Q: What does r2SCAN on r2SCAN+rVV10 geometries give for an O atom (in C2H3O; bonded to C, and to Si of the surface) of reacted acetic acid (split into C2H3O (on Co and Si) and OH (on Si)) on bare CoSi2(111), ending in a Si-Co-Si trilayer (coverage 0.91 per nm²) (remark: other products may be lower)?
A: The O Bader charge (ground state) is -1.33 e, the Bader charge of O with the core hole (hole charge included) is -0.83 e and the core-hole-induced increase in the adsorbate's Bader electron count (overestimates CT) is 0.70.

Q: What does ωB97M(2)//PBE0-D3(BJ) give for the gas-phase reaction Rh(EtCp)(cod) → Rh(cod) + EtCp (cod: 1,5-cyclooctadiene) (remark: not checked against measurements; far from the other functionals)?
A: The enthalpy of reaction at 298 K is 435.2 kJ mol⁻¹.

Task: estimate the r2SCAN+rVV10 result for the etch step (*O)3SiF + HF(g) + H2O(g) → (*O)2SiF2 + *OH + H2O(g) (HF breaking the Si-O back bond, with H2O as the proton's relay) on a-SiO2 (1.4 free OH nm⁻²) (at the Si that starts bonded to F at 1.58, O at 1.62, O at 1.64 and O at 1.66 Å, whose 1.66 Å bond breaks, 1.45 nm² cell) (remark: not checked against measurements; one patch of a glass that a learned potential made; one site of one small amorphous model; the surface is metastable, as it has a lower form).
Answer: reaction energy E_rxn (separated reactants to separated products, best of the sites sampled) -2.01 eV and ΔE_rxn from isolated reactants to adsorbed products (before desorption) -2.50 eV

Task: estimate the PBE0-D3(BJ)/SMD//B3LYP-D4 result for the aqueous cleavage of the Si-Ge bond of SiH2(OH)-Ge(GeH3)3 (a cluster model of SiGe) by HF (3 further explicit waters, etchant at 1 mol/L, associative path) (remark: this method missed its lab check; the change with temperature is unreliable; ωB97M-V's barriers for Ge and SiGe are far above those from measured etch rates).
Answer: log10 of the per-bond transition state theory rate in s⁻¹ at 80 °C in 1 M etchant 3.0

Q: What does PBEsol give for the amorphous phase of Ru80B20 (melt-quenched) (remark: a learned potential made the glass)?
A: The typical d_NN(B–B) is 3.04 angstrom, the typical separation between each B atom and its closest Ru atom is 2.11 angstrom and the typical d_NN(Ru–Ru) is 2.53 angstrom.

Q: What does ωB97M-V/SMD//B3LYP-D4 give for the first intermediate in the aqueous cleavage of the Si-O bond of Si(OH)3-OCH3 (a cluster model of deposited SiO2) by HF2⁻ (3 further explicit waters, etchant at 1 mol/L, associative path; at this point: adduct)?
A: The Wiberg bond index (WBI) for the Si-O bond to the departing group is 0.49, the IAO atomic charge at the Si centre is 1.90 e, the leaving O atom charge (IAO) is -0.68 e and the Si–F Wiberg index for the newly created bond is 0.47.

Q: What does r2SCAN-D4//ωB97X-D3(BJ) give for the gas-phase ion-pair formation e⁻ + Ti(vinyl)(OMe)3 → Ti(vinyl)(OMe)2⁺ (rearranged) + OCH3⁻ + e⁻ (remark: not checked against measurements)?
A: The thermochemical onset at 0 K is 9.04 eV.

Task: estimate the B2GP-PLYP-D3(BJ)//ωB97X-D3(BJ) result for gaseous CoH(CO)4 (name: tetracarbonylhydridocobalt) (remark: not checked against measurements; the double hybrid and the other functionals disagree; spin-contaminated).
Answer: adiabatic electron affinity (anion optimises to a rearranged structure) -1.15 eV